DFT results

Calculations on half-Heusler ErPdSb with WC yield a total magnetic moment per atom of 0.9 μB/atom.